First-principles data

[hybrid DFT (HSE06)] (130)-oriented Bi₃InS₆ surface in Cmc2₁, terminated by S over BiS, from the bulk band edges: CBM depth below vacuum = 3.98 eV
[DFT (r2SCAN)] (110)-oriented Ag₂CdSiSeS₃ surface in Cm, terminated by a half-occupied layer of Se over Ag, from the bulk band edges: E_vac − E_VBM = 6.19 eV
[hybrid DFT (HSE06)] (110)-oriented Ba₂Pt₃O₈ surface in C2/m, terminated by O over O and Ba, from the bulk band edges: E_vac − E_VBM = 4.22 eV
[r2SCAN with HSE06 band edges] strontium magnesium molybdenum oxide (Sr₂MgMoO₆) in I4/m, Mo antisite on the Mg site (remark: further charges may be stable): (+4/+3) charge transition level above the VBM = 2.97 eV, (+4/+3) charge transition level below the CBM = 0.57 eV, (+3/+1) charge transition level above the VBM = 3.26 eV, (+3/+1) charge transition level below the CBM = 0.28 eV
[DFT (r2SCAN)] PuPt5 in P6/mmm: closest Pt–Pt contact distance = 2.68 Å, nearest-neighbour bond length d(Pu–Pt) = 3.09 Å
[r2SCAN+rVV10] (112̄1)-oriented hexagonal barium zirconium selenide surface, terminated by BaSe₂ (out of BaSe₃) over Zr and BaSe₃ and, on the other side, terminated by Se (out of BaSe₃) over Zr: mean specific surface energy = 0.51 J/m², mean tensile surface stress τ (in-plane average) = 0.6 N/m
[r2SCAN with HSE06 band edges] Ba₃(VO)₂(PO₄)₄ in P1̄, native vanadium interstitial (remark: further charges may be stable): number of unpaired electrons (q = +5) = 0.00, number of unpaired electrons (q = +4) = 1, number of unpaired electrons (q = +3) = 2, number of unpaired electrons (q = +2) = 3, number of unpaired electrons (q = +1) = 4
[DFT (r2SCAN)] (110)-oriented Ruddlesden–Popper Sr₃Ti₂O₇ surface, terminated by a half-occupied layer of O over Sr₃Ti₂O₃, from the bulk band edges: CBM depth below vacuum = 3.69 eV
[r2SCAN+rVV10 with HSE06 band edges] ordered Mg₀.₇₅Cd₀.₂₅Te in P4̄m2, Cd antisite on the Mg site, 2f position, fractional coordinates 0.5, 0.5, 0.25, optimal growth conditions for forming this defect: defect formation energy at mid-gap = 0.02 eV
[r2SCAN+rVV10 with HSE06 band edges] In₆Se₇ in P2₁/m, missing Se atom, Wyckoff 2e, fractional coordinates (0.16, 0.25, 0.49), defect formation energy minimized over allowed chemical potentials (remark: further charges may be stable): formation energy at the VBM for charge state +2 = 0.89 eV, formation energy at the VBM for charge state 0 = 1.40 eV
[DFT (r2SCAN)] (110)-oriented Sc₃Rh₅B₂ surface in P4/mbm, terminated by ScRh₂ over B: work function Φ = 4.27 eV
[r2SCAN+rVV10] iridium(V) fluoride (IrF₅) in C2/c, (100) facet, terminated by F over F and IrF: perpendicular relaxation of the outermost fluorine atoms away from the slab's central plane = 0.00 Å
[DFT (r2SCAN)] (010)-oriented RhRuS₄ surface in P2₁/c, terminated by 2 S over RhRu: E_surf = 0.72 J/m²
[r2SCAN with HSE06 band edges] rhombohedral yttrium oxide fluoride, Ru interstitial, at the allowed chemical potentials that minimize its formation energy: defect formation energy at mid-gap = 4.98 eV
[r2SCAN with HSE06 band edges] Na2HgO2 in I4/mmm, N on O's site: number of unpaired electrons (q = +2) = 1, number of unpaired electrons (q = +1) = 2, number of unpaired electrons (q = 0) = 1, number of unpaired electrons (q = -1) = 0.00
[r2SCAN+rVV10] (101)-oriented MgBeTe₂ surface in I4̄2d, terminated by a half-occupied layer of Te over Mg, from the bulk band edges: E_vac − E_VBM = 5.74 eV